Computed values

monoclinic hafnium(IV) oxide, native O interstitial (O_i), in its lowest form at each charge
functional: DFT-HSE06
remark: not checked against measurements
minimum principal component of the elastic dipole tensor for q = 0 (positive = expansive): 2.4 eV
intermediate eigenvalue of the elastic dipole tensor in charge state 0 (positive for lattice expansion): 4.8 eV
largest principal value of the elastic dipole tensor in charge state 0 (positive for lattice expansion): 6.2 eV

ZnO (zinc monoxide), Sn atom occupying a Zn lattice site (Sn_Zn), in its lowest form at each charge
functional: DD-r2SCAN
remark: not checked against measurements
lowest eigenvalue of the elastic dipole tensor in charge state +2, with the Fermi level at the VBM (positive for lattice expansion): 8.8 eV
second-largest principal value of the elastic dipole tensor Pij at q = +2 with the Fermi level at the valence band edge (positive sign for expansion): 13.0 eV
maximum eigenvalue of the elastic dipole tensor Pij for q = +2 and EF = E_VBM (positive = expansive): 13.0 eV

AlN (aluminium nitride), defect pair of an O atom occupying a N lattice site and an Y atom occupying an Al lattice site (O_N–Y_Al), in its lowest form at each charge
functional: DFT-HSE06
remark: not checked against measurements
lowest eigenvalue of the elastic dipole tensor in charge state -1, with the Fermi level at the VBM (positive for lattice expansion): 15.1 eV
second-largest principal value of the elastic dipole tensor Pij at q = -1 with the Fermi level at the valence band edge (positive sign for expansion): 27.5 eV
maximum eigenvalue of the elastic dipole tensor Pij for q = -1 and EF = E_VBM (positive = expansive): 28.7 eV

alpha-Al2O3 (R-3c), Si on Al's site next to interstitial O, in its lowest form at each charge
functional: DD-r2SCAN
remark: not checked against measurements
lowest eigenvalue of the elastic dipole tensor in charge state -1, with the Fermi level at the VBM (positive for lattice expansion): 0.0 eV
second-largest principal value of the elastic dipole tensor Pij at q = -1 with the Fermi level at the valence band edge (positive sign for expansion): 16.9 eV
maximum eigenvalue of the elastic dipole tensor Pij for q = -1 and EF = E_VBM (positive = expansive): 21.6 eV

rutile germanium(IV) oxide (#136), N atom occupying an O lattice site (N_O), in its lowest form at each charge
functional: DD-r2SCAN
remark: not checked against measurements
lowest eigenvalue of the elastic dipole tensor in charge state -1, with the Fermi level at the VBM (positive for lattice expansion): 2.8 eV
second-largest principal value of the elastic dipole tensor Pij at q = -1 with the Fermi level at the valence band edge (positive sign for expansion): 5.2 eV
maximum eigenvalue of the elastic dipole tensor Pij for q = -1 and EF = E_VBM (positive = expansive): 6.8 eV

InGaZnO4 (indium gallium zinc oxide) (#10), defect pair of a Hf atom occupying an In lattice site and a native O interstitial (Hf_In–O_i), with its cations ordered, in its lowest form at each charge
functional: DD-r2SCAN
remark: the supercell may bias an open shell's anisotropy; not checked against measurements
lowest eigenvalue of the elastic dipole tensor in charge state +2, with the Fermi level at the VBM (positive for lattice expansion): 4.3 eV
second-largest principal value of the elastic dipole tensor Pij at q = +2 with the Fermi level at the valence band edge (positive sign for expansion): 12.4 eV
maximum eigenvalue of the elastic dipole tensor Pij for q = +2 and EF = E_VBM (positive = expansive): 27.9 eV

Si (elemental silicon), interstitial Ta (Ta_i), in its lowest form at each charge
functional: DFT-HSE06
minimum principal component of the elastic dipole tensor for q = 0 (positive = expansive): 3.4 eV
intermediate eigenvalue of the elastic dipole tensor in charge state 0 (positive for lattice expansion): 3.4 eV
largest principal value of the elastic dipole tensor in charge state 0 (positive for lattice expansion): 4.9 eV

HfZrO4 (Pc), Sb on Hf's site, an ordered alloy, in its lowest form at each charge
functional: DFT-r2SCAN
remark: not checked against measurements
lowest eigenvalue of the elastic dipole tensor in charge state -1, with the Fermi level at the VBM (positive for lattice expansion): 11.5 eV
second-largest principal value of the elastic dipole tensor Pij at q = -1 with the Fermi level at the valence band edge (positive sign for expansion): 12.0 eV
maximum eigenvalue of the elastic dipole tensor Pij for q = -1 and EF = E_VBM (positive = expansive): 15.8 eV

bixbyite diindium trioxide, defect pair of a La atom occupying an In lattice site and an In-site vacancy (La_In–V_In), in the lowest form on its migration path
functional: DFT-HSE06
remark: a rival form or path lies close; not checked against measurements
lowest eigenvalue of the elastic dipole tensor in charge state -3, with the Fermi level at the VBM (positive for lattice expansion): 16.9 eV
second-largest principal value of the elastic dipole tensor Pij at q = -3 with the Fermi level at the valence band edge (positive sign for expansion): 24.5 eV
maximum eigenvalue of the elastic dipole tensor Pij for q = -3 and EF = E_VBM (positive = expansive): 26.4 eV

C54 TiSi2 (Fddd), S on Si's site
functional: DFT-r2SCAN
remark: not checked against measurements
lowest eigenvalue of the elastic dipole tensor (positive for lattice expansion): -2.9 eV
intermediate principal elastic dipole component (sign convention: positive = expansive): 0.0 eV
elastic dipole tensor, max. principal value (> 0 for expansion): 0.8 eV

4H-carborundum (#186), defect pair of a P atom occupying a Si lattice site and interstitial H (P_Si–H_i), in its lowest form at each charge
functional: DD-r2SCAN
remark: the pair may not be bound; not checked against measurements
lowest eigenvalue of the elastic dipole tensor in charge state +2, with the Fermi level at the VBM (positive for lattice expansion): -5.7 eV
second-largest principal value of the elastic dipole tensor Pij at q = +2 with the Fermi level at the valence band edge (positive sign for expansion): 0.2 eV
maximum eigenvalue of the elastic dipole tensor Pij for q = +2 and EF = E_VBM (positive = expansive): 4.5 eV

hexagonal lanthanum sesquioxide, vanadium atom occupying a La lattice site, in its lowest form at each charge
functional: DFT-HSE06
remark: the supercell may bias an open shell's anisotropy; not checked against measurements
lowest eigenvalue of the elastic dipole tensor in charge state +1, with the Fermi level at the VBM (positive for lattice expansion): -7.1 eV
second-largest principal value of the elastic dipole tensor Pij at q = +1 with the Fermi level at the valence band edge (positive sign for expansion): -6.3 eV
maximum eigenvalue of the elastic dipole tensor Pij for q = +1 and EF = E_VBM (positive = expansive): 3.9 eV

GaN (gallium mononitride), Si atom occupying a Ga lattice site (Si_Ga), in its lowest form at each charge
functional: DFT-HSE06
remark: not checked against measurements
lowest eigenvalue of the elastic dipole tensor in charge state +1, with the Fermi level at the VBM (positive for lattice expansion): -7.9 eV
second-largest principal value of the elastic dipole tensor Pij at q = +1 with the Fermi level at the valence band edge (positive sign for expansion): -5.5 eV
maximum eigenvalue of the elastic dipole tensor Pij for q = +1 and EF = E_VBM (positive = expansive): -5.5 eV

rutile tin(IV) oxide (#136), defect pair of a F atom occupying an O lattice site and an O-site vacancy (F_O–V_O), in the lowest form on its migration path
functional: DFT-r2SCAN
remark: the pair may not be bound; a rival form or path lies close; not checked against measurements
lowest eigenvalue of the elastic dipole tensor in charge state +3, with the Fermi level at the VBM (positive for lattice expansion): -12.7 eV
second-largest principal value of the elastic dipole tensor Pij at q = +3 with the Fermi level at the valence band edge (positive sign for expansion): 9.4 eV
maximum eigenvalue of the elastic dipole tensor Pij for q = +3 and EF = E_VBM (positive = expansive): 15.0 eV

wurtzite beryllium monoxide, B atom occupying a Be lattice site (B_Be), in its lowest form at each charge
functional: DD-r2SCAN
remark: not checked against measurements
lowest eigenvalue of the elastic dipole tensor in charge state +1, with the Fermi level at the VBM (positive for lattice expansion): -5.6 eV
second-largest principal value of the elastic dipole tensor Pij at q = +1 with the Fermi level at the valence band edge (positive sign for expansion): -5.6 eV
maximum eigenvalue of the elastic dipole tensor Pij for q = +1 and EF = E_VBM (positive = expansive): 0.7 eV

β-Si3N4 (P63/m), Se on N's site, in its lowest form at each charge
functional: DFT-HSE06
remark: not checked against measurements
lowest eigenvalue of the elastic dipole tensor in charge state +1, with the Fermi level at the VBM (positive for lattice expansion): 9.1 eV
second-largest principal value of the elastic dipole tensor Pij at q = +1 with the Fermi level at the valence band edge (positive sign for expansion): 20.1 eV
maximum eigenvalue of the elastic dipole tensor Pij for q = +1 and EF = E_VBM (positive = expansive): 26.0 eV